We ran r2SCAN+rVV10 on TeSeO₄ (space group Cc) and found that its theoretical bandgap is 3.80 eV.
When TbZnAsO (space group P4/nmm) is calculated with HSE06 (remark: 4f levels left out), the theoretical bandgap is 1.78 eV.